Simulation summary

With r2SCAN on HSE06 geometries, we obtain for Mg on Hf's site next to a vacancy of O in monoclinic HfO2 in P21/c (charge -1, spin 1/2, on the O site with 3 Hf at a mean 2.08 Å, about C1 symmetry, nucleus: O with 2 Hf at 1.99 to 2.01 Å and 1 Mg at 2.11 Å, 3.63 Å from the atom with the most spin) a quadrupolar coupling constant χ of oxygen-17 of 1.08 MHz and a net unpaired spin inside the atomic Voronoi polyhedron of 0.031 electrons.
Calculations on BCl₃ on clean Si₀.₅Ge₀.₅(100)-p(2×2) with buckled dimers (molecular adsorption, coverage 0.82 nm⁻²) with r2SCAN+rVV10 (remark: one random arrangement of the alloy; at best metastable, as a reacted form is lower in r2SCAN+rVV10) yield a net atoms-in-molecules (Bader) charge on the adsorbate of -0.08 e and a VL shift upon adsorption of 0.00 eV.
Calculations on an extra Ga atom in methyl-doped organosilicate glass (SiCOH) at one CH3 to three Si (mean over the most stable site of each cell) with DD-PBE0 on r2SCAN geometries (remark: not checked against measurements; the glass is a bond-switching model) yield a (+2/+1) thermodynamic transition level above the valence band edge of 2.32 eV and a (+1/0) thermodynamic transition level above the valence band edge of 6.82 eV.
With r²SCAN, we obtain for V_O with 2 added H near the a-HfO₂/a-InGa₃Zn₂O₈ interface (d_int = 5.8 Å (in a-HfO₂, from interface #1)) (remark: one site in one model; shallow levels aren't counted; the passivant doesn't stay bonded at the defect) a stable defect charge from VBM to CBM of amorphous InGa₃Zn₂O₈ of 4 e.
With r²SCAN, we obtain for La on Mg's site in MgAl2O4 spinel in Fd-3m (remark: this charge state isn't settled) a shortest La–O bond length, q = 0 of 2.20 Å and a Δr(La) from the lattice site, q = 0 of 0.01 Å.
Calculations on an arsenic atom occupying a silicon lattice site adjacent to an interstitial oxygen atom in 4H-SiC (4H polytype, charge -1, Cs symmetry, local vibrational mode: the only one, mostly of atoms other than the defect's O, in a phonon gap) with r²SCAN yield a squared amplitude of the normalized mass-weighted eigenvector on a Si atom 1.74 Å from the defect O of 0.15, a fraction of the mode's kinetic energy on a Si atom 1.73 Å from the defect's O atom (larger fraction of 2 such atoms) of 0.11, a fraction of the mode's kinetic energy on a Si atom 1.73 Å from the defect's O atom (smaller fraction of 2 such atoms) of 0.11 and a fractional contribution of the defect's oxygen atom to the kinetic energy of the mode of 0.07.
With ωB97M-V/SMD//B3LYP-D4, we obtain for the first transition state in the aqueous cleavage of the Zn-O bond of Zn(OH)(H2O)2-OSn(OH)3 (a cluster model of an oxide of In, Ga, Zn or Sn, such as IGZO or ITO) by H3PO4 (3 further explicit waters, etchant at 1 mol/L, a path on which the metal first binds the new group; at this point: Zn-O forms) a bond order (Wiberg) of the Zn–O linkage to the departing fragment of 0.16, an IAO atomic charge at the Zn centre of 1.57 e, an IAO partial charge of the leaving oxygen atom of -0.98 e and a Wiberg index of the developing Zn···O bond of 0.03.
With transition-state theory on r2SCAN+rVV10, we obtain for the reaction O-H* + SiMe2(nOct)(NMe2) → O-SiMe2(nOct)* + HNMe2 (SiMe2(nOct)(NMe2) = (dimethylamino)dimethyl(octyl)silane) on methylated amorphous SiO₂ as a model for SiOCH, with 2.8 Si–CH₃ nm⁻² and 1.4 OH nm⁻² (supercell area 2.90 nm², p_gas = 10 Pa) (remark: this method missed its lab check on sticking probabilities; one patch of a glass that a learned potential made; the slab may have a lower form) an Arrhenius activation energy for reaction from the adsorbed state (250 °C) of 0.73 eV, a lg(A/s⁻¹) for the forward reaction of the adsorbed reactant, T = 250 °C of 11.7, a base-10 logarithm of the unimolecular rate constant from the adsorbed state in s⁻¹ at 250 °C of 4.7, a base-10 logarithm of the reverse rate coefficient in s⁻¹ at 250 °C of -0.9 and a log10 of the reaction probability per impingement at T = 250 °C of -6.4.
Calculations on the elementary step CH₂NH₂* → CH₂* + NH₂* on TiN(100) with mixed N/Ti termination with harmonic transition-state theory on RPBE//rev-vdW-DF2 yield a 200 °C forward rate constant, log10(k/s⁻¹) of 0.0, a 300 °C forward rate constant, log10(k/s⁻¹) of 2.4, a 400 °C forward rate constant, log10(k/s⁻¹) of 4.2 and a log10 of the backward rate constant in site⁻¹ s⁻¹ at 300 °C and unit coverages of 7.5.
Calculations on an O atom (bonded to 3 In at 2.04 to 2.16 Å) in underdense amorphous InGaZnO₄ of density 5.53 g/cm³ (sample 7, generated by quenching, no defect introduced) with r2SCAN with semicore states (remark: such values missed their lab check; a learned potential made the glass) yield a ¹⁷O QCC (C_Q) of 3.35 MHz.
Calculations on a hydroxyl's O at an O vacancy holding two H (charge +2) in amorphous In-Ga-Zn oxide (In:Ga:Zn = 5:1:3) with HSE06 ΔSCF on r2SCAN geometries (remark: a learned potential made the glass; some sites include a lasting rearrangement of the glass) yield a dispersion (1 s.d.) of oxygen 1s core-level shifts among 4 sites of 0.32 eV.
Calculations on the electron-induced breakup of a free Ta(SH) molecule into atomic tantalum, the SH⁺ cation and 2 outgoing electrons with CCSD(T)//ωB97X-D3(BJ) (remark: not checked against measurements; a ground state's spin is unsure; an atom's spin-orbit lowering may be too small) yield a minimum energy thermochemically required for the reaction at 0 K of 13.58 eV.
Calculations on Pd₈In₂Se in No. 123 (r2SCAN lattice parameters and atomic positions) with PBEsol yield a v_F (Fermi-surface average) of 4.75 ×10⁵ m/s.
Calculations on the isolated neutral Rb–Nb diatomic system (head-on approach along the lowest potential curve found, at the stated c.m. energy) with scalar-relativistic ωB97M-V (remark: not checked against measurements) yield an internuclear separation at closest approach for E = 1 eV of 2.268 Å, an internuclear separation at closest approach for E = 3 eV of 2.028 Å, an internuclear separation at closest approach for E = 10 eV of 1.748 Å, an internuclear separation at closest approach for E = 30 eV of 1.476 Å, an internuclear separation at closest approach for E = 100 eV of 1.173 Å and an internuclear separation at closest approach for E = 300 eV of 0.906 Å.
With LAK on r2SCAN geometries, we obtain for the metal with the most spin at interstitial H (charge 0; with a neutral H atom or a hole on O) in a-InGaZnO (In:Ga:Zn = 4:1:1) (remark: a learned potential made the glass; the isotropic part lacks core polarization; such forms are almost never the stable ones; most sites ionize in HSE06) an isotropic ⁶⁷Zn hyperfine coupling (mean over 4 sites where that is Zn) of -40.0 MHz, an isotropic ⁶⁷Zn hyperfine coupling (lowest of 4 sites where that is Zn) of -80.0 MHz, an isotropic ⁶⁷Zn hyperfine coupling (highest of 4 sites where that is Zn) of 22.0 MHz and a scatter (1σ) of the isotropic ⁶⁷Zn hyperfine coupling (over 4 sites where that is Zn) of 44 MHz.
Calculations on the N adatom on the (111) surface of Cu in No. 225 (stepped (557) surface, unreconstructed, close-packed {100}-faceted steps, 12.4 Å terraces, N adsorbed every 7.6 Å along the step, coordinated to 2 Cu at its edge and 2 at its base) with PBEsol (remark: converged only to about 0.04 eV) yield a change in work function (Φ − Φ_clean) of 0.08 eV.
With r2SCAN-D4//ωB97X-D3(BJ), we obtain for the gas-phase reaction Si(CH3)3(N(CH3)2) + Si(OCH3)(OSiH3)3 → Si(CH3)3(OCH3) + Si(OSiH3)3(N(CH3)2) (second reactant: a molecular model of a methoxy group; surface modeled: silica) (remark: not checked against measurements) an enthalpy change from reactants to products at 298 K of -5.9 kJ mol⁻¹.
Calculations on gaseous NHiPr (name: isopropylaminyl radical) with r2SCAN-D4//ωB97X-D3(BJ) (remark: not checked against measurements) yield an IP_vert of 9.79 eV, an adiabatic ionization energy (rearranged cation) of 4.91 eV, a vertical first electron affinity of 0.45 eV and a vertical electron detachment energy of the anion of 0.66 eV.
Calculations on a Cl atom (bonded to Mo, and to Al of the surface; one of 2 alike) of intact adsorbed MoO2Cl2 on clean NiAl(110) surface (adsorption density 1.08 nm⁻²) with r2SCAN+rVV10 yield a d_Cl-Mo of 2.57 Å, a d(Cl–Al_surf) of 2.35 Å and a height z (z = 0 at the top heavy atom of the adsorbate-free surface) of 2.5 Å.
With ωB97M-V//ωB97X-D3(BJ), we obtain for gaseous SF2Cl (name: chlorodifluorosulfur) a S 3p character of the orbital vacated on vertical ionization of 51 %, a Cl 3p character of the orbital vacated on vertical ionization of 28 %, a F 2p character of the orbital vacated on vertical ionization of 17 % and an RMS radius of the vertically ionized orbital of 1.6 Å.
With r2SCAN+rVV10//rev-vdW-DF2, we obtain for the reaction Ta(N(CH3)2)5(g) + 3/2 [AlCl3]2(g) + 2 H2(g) → Al3Ta(s) + 5 CH3NCH2(g) + 9 HCl(g) (remark: this method missed its lab check, putting depositions too far uphill) a ZPE-uncorrected reaction energy (electronic energies only) of 17.87 eV, a ΔG_rxn (200 °C, each gas at 1 bar) of 10.09 eV, a ΔG_rxn (300 °C, each gas at 1 bar) of 8.66 eV and a ΔG_rxn (400 °C, each gas at 1 bar) of 7.24 eV.
With PBE0-D3(BJ)/SMD//B3LYP-D4 with no outer waters and a literature proton hydration energy, we obtain for the dissociation of aqueous [Ge(C₂H₃O₂)(OH)₃(H₂O)] into H⁺ and [Ge(C₂H₃O₂)(OH)₄]⁻ (ligand, in any protonation state: acetate) (remark: the same calculation in ωB97M-V/SMD missed its lab check; the method's mean absolute error on like measurements is 4.1 log units) an acid dissociation constant (pKa) at 25 °C of 2.2.
Calculations on the reaction GaI* + F* + HI(g) → GaI2* + HF(g) at a top Ga atom (originally bonded to 3 F and 2 O) on fluorinated β-Ga₂O₃(010) with 11.6 F/nm² (1.37 nm^2 surface supercell) with r2SCAN+rVV10 (remark: not checked against measurements; a state may be metastable; the surface is metastable, as it has a lower form) yield an energy of reaction for ligand uptake of 0.45 eV.
Calculations on the reaction O-H* + (O)2Zr(NMe2)2* → (O)3Zr(NMe2)* + HNMe2 (later ligand exchange; following O-H* + Zr(NMe2)4 → O-Zr(NMe2)3* + HNMe2 and then O-H* + O-Zr(NMe2)3* → (O)2Zr(NMe2)2* + HNMe2; the grafted Zr is bonded to four O of the surface) on hydroxylated (1̄11) surface of monoclinic ZrO₂, bearing 4.5 bridging OH groups per square nanometre (periodic surface cell, 1.33 nm²) with transition-state theory on HSE06-D3(BJ)//r2SCAN+rVV10 (remark: r2SCAN+rVV10 missed its lab check on barriers; may be largely strain; the products lie above the transition state) yield a log10(k/s⁻¹) from an intermediate at 100 °C of 4.4, a log10(k/s⁻¹) from an intermediate at 200 °C of 6.1, a log10(k/s⁻¹) from an intermediate at 300 °C of 7.2 and a log10(k/s⁻¹) from an intermediate at 400 °C of 8.0.
With r2SCAN ΔSCF on HSE06 geometries, we obtain for an O atom (bonded to 2 Si at 1.65 to 1.66 Å with an angle of 148°; 0.2 Å into the Si from the interface) in a stack of Al2O3 on Si(001) (remark: atoms' shifts narrowly missed their lab check; one small model of the interface; includes this model's interface dipole) an oxygen 1s binding energy minus its average over the interior of the amorphous Al₂O₃ layer of -0.29 eV.
With optB88-vdW on rev-vdW-DF2 geometries, we obtain for an ordered monolayer of the phosphonic acid C4H11O3P (R-PO(OH)2 → RPO3* + H2, R = butyl) on (110) face of bare molybdenum (remark: this kind of calculation missed its lab check) an optimal packing density among 3.58, 4.09 and 4.77 (lowest energy per molecule) of 3.58 molecules/nm².
With r²SCAN, we obtain for an O atom (bonded to 4 In; 3.14 Å from the defect) at an O vacancy holding one H (charge +1; as H on metal; the missing O was bonded to 3 In and 1 Zn; nearest metals Zn at 2.1 Å, In at 2.1 Å, In at 2.6 Å, In at 3.1 Å and In at 3.2 Å) in non-crystalline In-Zn oxide of metal composition In:Zn = 1:2 (remark: such values missed their lab check; a learned potential made the glass) a ¹⁷O QCC (C_Q) of 4.38 MHz and a quadrupole asymmetry parameter η of 0.45.
Calculations on an unsupported (001) slab of rutile TiO₂ (space group P42/mnm) containing 10 cation layers ((2×2) cell, 8 H₂O(ads)/84 Å² on each side) with r2SCAN+rVV10 (remark: not checked against measurements) yield an average bond length of 2-fold coordinated surface O of 1.86 Å, an avg. Bader charge of surface O (CN = 2) of -1.16 e, a mean d(M–OH) for surface OH bonded to 1 cation of 1.91 Å, a ⟨q_Bader⟩ of μ_1-OH at the surface of -0.60 e, an average M–OH bond length for surface OH coordinated to 2 cations of 2.01 Å and a mean QTAIM charge of surface OH with 2 nearest-neighbour cations of -0.63 e.
With ωB97M-V//ωB97X-D3(BJ), we obtain for the gas-phase reaction W(CO)₄(PF₃)⁻ → W(CO)₃(PF₃)⁻ + CO (remark: not checked against measurements) a dissociation energy at 0 K of 2.05 eV.
With transition-state theory on r2SCAN+rVV10, we obtain for the reaction H* + H* → H2(g) (recombinative desorption) at the two atoms of one dimer (In-H and P-H) on otherwise bare InP(001)-(2×4) with surface heterodimers (periodic surface cell, 2.77 nm²) (remark: this method missed its lab check on barriers) a log10 of the rate constant in s⁻¹ at 400 °C of 3.6, a log10 of the rate constant in s⁻¹ at 550 °C of 5.4 and a log10 of the rate constant in s⁻¹ at 700 °C of 6.6.
Calculations on one Al atom on free-standing monolayer 1T-ZrS2 with one S vacancy in the upper face with rev-vdW-DF2 on r2SCAN+rVV10 geometries (remark: not checked against measurements) yield a through-layer migration barrier for an atom landing on the upper face, relative to its landing site of 1.71 eV and an E_a for penetration of the sheet from below, from the landing site of 1.57 eV.
Calculations on the reaction Hf* + 4 F* + Zn(C2H5)2(g) → Hf vacancy + HfF3(C2H5)(g) + ZnF(C2H5)(g) at a top Hf atom (originally bonded to 6 F) on amorphous-phase HfF₄ (1.39 nm^2 surface supercell) with RPBE//r2SCAN+rVV10 (remark: r2SCAN+rVV10 missed its lab check on which materials etch; one site of one small amorphous model) yield a ΔE_rxn per atom removed (overall reaction) of 1.74 eV.